ωB97M-V/SMD//B3LYP-D4 with no outer waters predicts that [CrO₃(C₂H₅NO₂)] in aqueous solution (tetrahedral, singlet, ligand bound by 1 carboxyl O, protonated at amine N; ligand, in any protonation state: glycinate) has an intrinsic atomic orbital charge on Cr of 1.42 e, an intrinsic atomic orbital charge on the glycinate ligand of 0.39 e, a mean intrinsic atomic orbital charge per oxo ligand of -0.60 e and an intrinsic atomic orbital charge on the most positive H of 0.398 e.